DFT results

| formula | symmetry | theory | remark | result |
|---|---|---|---|---|
| KBe4As3 | P4/mmm | HSE06 | - | electron effective mass 0.38 mₑ |
| Pt2Ga | P63/mmc | PET-OMat-S (machine-learned potential) | without LO-TO splitting | highest Γ-point phonon frequency 211 cm⁻¹ |